DFT results

We ran DFT (PBEsol) on Pt diffusion within the Σ5 symmetric tilt grain boundary with (210) boundary plane and [001] tilt axis in fcc Cu (remark: the same calculation in r2SCAN missed its lab check) and found that its Arrhenius activation energy for diffusion along [001], including any point-defect formation term is 1.27 eV, its Arrhenius activation energy for diffusion along [1-20], including any point-defect formation term is 1.33 eV, its activation energy difference relative to bulk diffusion, along the easiest direction is -1.15 eV and its Q$_{gb}$ − Q$_{v}$ + E$_{seg}$ (minimum over directions, E$_{seg}$ < 0 for segregation) is -1.48 eV.